DFT results

formula	symmetry	method	electronic permittivity by r2SCAN	experiment
silver indium sulfide	R-3m, No. 166	r2SCAN	9.45	-
CsN2Nb	Fd-3m, No. 227	r2SCAN	6.56	-
SrSc2O4	Pnma	r2SCAN	4.19	-
LiBF4	Cc	r2SCAN	1.59	-
Ca5Te3O14	Cmce	r2SCAN	3.57	-
ZnAl2Sb2Te	Imm2	r2SCAN	9.48	-
KAlSi3O8	Cm	r2SCAN	2.31	-
Rb3TaS4	I-43m	r2SCAN	3.37	-
LiGaS2	I-42d	r2SCAN	4.64	-
Cs2SbBrCl4	I4mm	r2SCAN	2.97	-
Br6InLuRb2	Pc, No. 7	r2SCAN	3.26	-
Mg3Nb6O11	P-3m1, No. 164	r2SCAN	6.81	-
BaGa2Se4	I422, No. 97	r2SCAN	5.57	-
Mg2PtO4	Cmmm	r2SCAN	4.11	-
rock-salt barium oxide	Fm-3m, No. 225	r2SCAN	3.89	electronic permittivity = 3.8 (rock-salt)
BeNaP	P4/nmm, No. 129	r2SCAN	6.64	-